[rev-vdW-DF2] bare Rh(111), band of the Ni-C stretch of C bonded to Ni and O (one mode per cell) at the reacting site after the step Ni(CO)4 → Ni(CO)3* + CO*, 1.0 nm² cell (remark: the product may have lower forms): d_avg of the bonds involved in the stretching mode = 1.784 Å
[optB88-vdW//rev-vdW-DF2] nitrogen atom adsorbed on Al/Co-terminated CoAl (110) at an Al(CH3) precoverage of 6.6 per nm², supercell area of 0.91 nm² (remark: the same calculation in rev-vdW-DF2 missed its lab check on clean surfaces): energy of formation from NH3(g) and H2(g) = 0.89 eV, adsorption energy relative to that on the clean surface (positive = destabilized) = 0.87 eV
[r2SCAN] Zr at the (11-23)[1-100] symmetric tilt grain boundary in hcp Ru, substituting for Ru 1.2 Å from the boundary plane, one solute atom per 0.83 nm² (remark: this method missed its lab check): impurity segregation energy with respect to the substitutional position in bulk Ru (negative = attractive) = -0.71 eV
[r²SCAN+rVV10 on rescaled r²SCAN geometries] TiSi2 (Fddd), Ar bound to the Si vacancy, Ar coordinated by 5 Ti and 9 Si, vacancy formation energy included, Ar referenced to Ar gas and removed Si to elemental Si (remark: not checked against measurements): dissolution energy neglecting zero-point vibrations = 6.21 eV, heat of solution with the ZPE correction calculated in r2SCAN = 6.24 eV
[LAK on r²SCAN geometries] amorphous Ga-Zn oxide (Ga:Zn = 1:5), O atom (bonded to 4 Zn; 3.74 Å from the defect) at an O vacancy (charge +2; the missing O was bonded to 4 Zn; nearest metals Zn at 1.6 Å, Zn at 1.9 Å, Zn at 2.2 Å, Zn at 2.5 Å and Zn at 3.1 Å) (remark: such values missed their lab check; a learned potential made the glass; includes a lasting rearrangement of the glass; the sign means little, as η is near 1): C_Q(¹⁷O) = -1.38 MHz
[ωB97M-V/SMD//B3LYP-D4] the aqueous oxidation of the Si-Si bond of SiF3-SiH2PH2 (a cluster model of phosphorus-doped silicon) by peracetic acid, 3 further explicit waters, etchant at 1 mol/L, multistep oxidation (remark: this method missed its lab check): relative Gibbs energy of the pre-reactive complex (25 °C, separated reactants as zero) = 25.8 kJ mol⁻¹, free energy of TS1 (Si–O formation with H transfer) relative to the isolated reactants at 25 °C = 31.3 kJ mol⁻¹, Gibbs energy of the addition intermediate at 25 °C measured from the isolated reactants = 25.6 kJ mol⁻¹, free energy of the second TS referenced to infinitely separated reactants (2 Si–O bonds form, Si–Si and O–O break) at 25 °C = 52.9 kJ mol⁻¹, free energy of the product complex with respect to the isolated reactants at 25 °C = -517.1 kJ mol⁻¹
[r2SCAN] monoclinic ZrO2 (P2_1/c), chlorine–aluminum defect pair (ClO–AlZr), charge state 0, at the O site coordinated by 3 Zr at 2.05–2.16 Å (remark: such values missed their lab check, which had only other elements): initial-state Zr 3d BE shift vs. pristine bulk (one atom, 3.2 Å from defect center) = -0.04 eV, initial-state Zr 3d BE shift vs. pristine bulk (one atom, 3.3 Å from defect center) = -0.05 eV, initial-state Zr 3d BE shift vs. pristine bulk (one atom, 3.5 Å from defect center) = 0.10 eV
[transition-state theory on HSE06-D3(BJ)//r²SCAN+rVV10] Si0.5Ge0.5(100)-(2×1), with one H on each dimer atom, etch step (*Ge)(*Si)Ge(OH)2 + H2O(g) → (*Si)Ge(OH)3 + *GeH (H2O breaking the Ge-Ge back bond; once the site has reacted with 1 H2O), at the Ge that starts bonded to O at 1.79, O at 1.80, Si at 2.40 and Ge at 2.44 Å, whose 2.44 Å bond breaks, 1.22 nm² cell (remark: r2SCAN+rVV10 missed its lab check on barriers; one random arrangement of the alloy): log10 of the reaction rate per free site in s⁻¹ from the gas phase at 1 Torr and 25 °C = -18.6, log10 of the reaction rate per free site in s⁻¹ from the gas phase at 1 Torr and 250 °C = -9.7, log10 of the reaction rate per free site in s⁻¹ from the gas phase at 1 Torr and 600 °C = -4.8, log base 10 of the per-second reaction rate constant of the adsorbed species at 25 °C = -15.0, log base 10 of the per-second reaction rate constant of the adsorbed species at 250 °C = -3.2, log base 10 of the per-second reaction rate constant of the adsorbed species at 600 °C = 3.1
[ωB97M-V/SMD//B3LYP-D4 with no outer waters] the aqueous equilibrium [Al(C3H2O4)2(H2O)2]⁻ + C3H2O4²⁻ ⇌ [Al(C3H2O4)3]³⁻ + 2 H2O, ligand, in any protonation state: malonate (remark: this method missed its lab check; the method's mean absolute error on like measurements is 9.3 log units): log10 of the stability constant at 25 °C = 12.7, standard Gibbs free energy of reaction at 25 °C = -72.4 kJ mol⁻¹
[DD-r²SCAN] ZnGaInO4 (P2/m), tin–nitrogen defect pair (SnGa–NO), cation-ordered model, O sublattice site surrounded by 2 Ga + 2 Zn at 2.03 Å on average, spin moment 1 μB at charge +1 and 0 μB at charge 0, higher-energy local minimum at charge 0 (remark: such values missed their lab check): vertical PL energy, conduction band electron captured by the defect at q = +1 = 0.78 eV, vertical defect-to-conduction-band transition energy, initial charge 0 = 3.13 eV, vertical emission energy for radiative hole capture at charge state 0 = 0.95 eV, E_abs for hole photoemission to the valence band from q = +1 (vertical) = 3.30 eV
[r2SCAN] low quartz (SiO2), vacancy–zirconium defect pair (VO–ZrSi), total magnetic moment 0 μB for q = +2 and 1 μB for q = +1, metastable configuration at q = +2 (remark: one charge is never the lowest (negative U); one vibration describes it poorly; such values missed their lab check): HR factor, q = +2, starting at the q = +1 geometry = 58, effective phonon energy at charge +2, +2/+1 configuration coordinate = 55 meV, HR factor, q = +1, starting at the q = +2 geometry = 40, effective phonon energy at charge +1, +2/+1 configuration coordinate = 33 meV, FWHM at 0 K of the luminescence from electron capture by a centre of charge +2 = 0.49 eV
[r2SCAN] Cu2O (Pn-3m), zinc–chlorine defect pair (ZnCu–ClO), q = 0 (remark: such values missed their lab check, which had only other elements): Cu 2p core-electron binding energy shift ΔCEBE referenced to defect-free bulk (initial-state model, mean of 2 atoms at a distance of 1.8 Å from the defect centre) = -0.29 eV, initial-state Cu 2p BE shift vs. pristine bulk (one atom, 2.4 Å from defect center) = -0.59 eV, initial-state Cu 2p BE shift vs. pristine bulk (one atom, 3.3 Å from defect center) = 0.14 eV, initial-state ΔE_B(Cu 2p), defective minus perfect crystal, for a single atom 3.4 Å from the defect centre (lower signed value of 2 site types there) = 0.13 eV, initial-state ΔE_B(Cu 2p) w.r.t. perfect crystal (one atom at r = 3.4 Å from defect center, higher-valued of 2 site types at this r) = 0.47 eV, initial-state Cu 2p BE shift vs. pristine bulk (one atom, 3.5 Å from defect center) = 0.53 eV
[LAK on r²SCAN geometries] amorphous In-Ga-Zn oxide (In:Ga:Zn = 1:2:1), In atom (neighbours O at 2.12, 2.12, 2.15 and 2.23 Å; H at 2.29 Å; nearest metal Ga at 3.10 Å; 2.07 Å from the defect) with the most spin in its sphere at an O vacancy holding one H (charge 0; as H on metal; the missing O was bonded to 2 In and 1 Ga; nearest metals Ga at 2.0 Å, In at 2.1 Å, In at 2.2 Å, In at 3.2 Å and Zn at 3.3 Å) (remark: a learned potential made the glass; it may ionize in a larger cell; this form is never the stable one in HSE06): l = 0 component of the spin population in the atom's PAW augmentation sphere = 0.125 electrons, l = 1 projected spin population in the atom's PAW augmentation sphere = 0.060 electrons, d contribution to the atomic spin moment inside the PAW sphere = -0.001 electrons
[r²SCAN+rVV10 on rev-vdW-DF2 geometries] uncoated rutile-phase SnO2(110), ordered monolayer of the carboxylic acid C13H26O2 (R-COOH → RCOO* + H*, R = dodecyl, H* on a surface anion) (remark: this kind of calculation missed its lab check; sensitive to the slab's thickness; at one density or more, not every molecule is bonded to the surface; at one density or more, protons moved, so the layer isn't quite the equation's product): packing density with the lowest energy per molecule among 2.33, 3.11 and 4.66 = 2.33 molecules/nm²
[rev-vdW-DF2] Si-terminated RhSi(011) (MnP structure type) with H in place of one Si atom in the top plane, b < a < c, H relaxed to the side of the vacancy, includes forming the vacancy: height h of H above the top atoms of the bare surface = -0.02 Å, off-site relaxation distance of hydrogen = 1.05 Å, closest hydrogen–rhodium contact distance = 1.75 Å, net Bader charge of H = -0.17 e, max. host atom displacement = 0.15 Å
[LAK with a full core hole on r²SCAN geometries] amorphous InGaZnO_x (In/Ga/Zn molar ratio 2/3/1), O atom (neighbours Ga at 1.88 Å (which has 4 O), Ga at 1.88 Å (4 O), Ga at 1.89 Å (5 O)), quenched, defect-free, sample ID 3, 1 eV broadening applied, energy calibrant: measured ZnO peak (remark: such values missed their lab check; a learned potential made the glass): O K-edge onset energy (σ = 0.25 Mb) = 532.72 eV, center of mass of the O K-edge XAS spectrum between 528 and 548 eV = 538.82 eV, energy of the 1st of 3 peaks in the oxygen K-edge X-ray absorption spectrum = 535.1 eV, photon energy of O K-edge absorption peak 2 of 3 = 537.0 eV, O K-edge absorption peak energy (3rd of 3 peaks) = 543.8 eV
[PBEsol on r²SCAN+rVV10 geometries] a shorted capacitor of polar (Pca21) Hf0.5Zr0.5O2 (001) between W(110) electrodes, 8 cation planes thick, ordered alloy, bcc W strained to fit the film, abrupt single-domain model, polarization counted from cubic fluorite, with V in place of all the outermost cations and 1/2 O added for each outermost cation at its top interface (remark: not checked against measurements; an energy is sensitive to spin): up-polarity energy with respect to down polarity = -0.71 J/m^2
[RPBE//rev-vdW-DF2] elementary step CHCCHCHCO* + * → CHCHCCH* + CO* on Pt(111) (remark: not checked against measurements): ΔE_rxn (species adsorbed separately) = -0.43 eV
[HSE06 on r²SCAN geometries] amorphous Ga-Zn oxide (Ga:Zn = 1:2), Zn atom (bonded to 4 O; to 5 O without the defect; 3.73 Å from the defect) at interstitial H (charge -1; as H on metal; nearest metals Zn at 1.6 Å, Zn at 1.6 Å, Ga at 3.0 Å, Zn at 3.5 Å and Zn at 3.6 Å) (remark: such values missed their lab check; a learned potential made the glass; usually not the lowest form at this charge; includes a lasting rearrangement of the glass): ⁶⁷Zn NQCC (C_Q) = -18.1 MHz
[r2SCAN] amorphous In-Ga-Zn oxide (In:Ga:Zn = 2:1:2), In atom (bonded to 5 O; to 4 O without the defect; 2.66 Å from the defect) at interstitial H (charge +1; as a hydroxyl; nearest metals Zn at 2.4 Å, In at 2.7 Å, In at 2.7 Å, In at 2.8 Å and Zn at 2.9 Å) (remark: not checked against measurements; a learned potential made the glass; without the cell's charged background, about 0.2 eV higher per unit of positive charge; with the core hole its sign may differ): initial-state In 1s core-level binding energy shift relative to the In average in the defect-free film = -0.16 eV, initial-state ΔBE(In 1s) vs. the same atom without the defect = -0.17 eV
[HISS] a Si dangling bond (backed by three O) near the interface of SiO2 on the polar faces of 4H-SiC, 4.6 Å into the amorphous SiO2 from interface 1, the Si face, (0001), of 4H-SiC against SiO2, total charge +1, reaction: Si-H → bare Si + H on a nearby anion (remark: one path at one site in one model; the same calculation in HSE06 missed its lab check): energy of the transition state relative to the neutral passivated site alone and a hole at the valence edge of 4H-SiC = 2.46 eV
[LC-ωPBE] Si₂Ge-back-bonded Ge dangling bond near the interface of SiO2 with strain-free Si0.5Ge0.5(001), 1.4 Å into the Si0.5Ge0.5 from interface 1, total charge 0, reaction: Ge• + HF → Ge-F + H (remark: one path at one site in one model; not checked against measurements): ΔE_rxn (separated reactants → separated products) = 1.23 eV
[PBEsol ΔSCF on r²SCAN geometries] β-Ga2O3 (C2/m), S on O's site next to S on O's site, charge +2, on the O site with 3 Ga at 1.84 to 1.94 Å, atom: Ga with 3 O at 1.80 to 1.83 Å and 1 S at 2.27 Å, 2.3 Å from the defect (remark: such values missed their lab check, which had only other elements): Ga 2p binding energy shift with respect to the corresponding site in the pristine bulk = 0.90 eV, Ga 2p BE shift referenced to the mean over Ga sites in the pristine host = 0.97 eV
[ωB97M-V/C-PCM//B3LYP-D4] Ge–Si oxidation by H2O2(aq) in SiGe modeled as the GeHF2-SiH3 cluster, extra explicit H2O: 3, etchant: 1 mol/L, reaction type: multistep oxidation (remark: this method missed its lab check): Gibbs energy of the third transition state relative to the separated reactants (Ge-O forms, O-O breaks and 2 H transfers, 25 °C) = 77.5 kJ/mol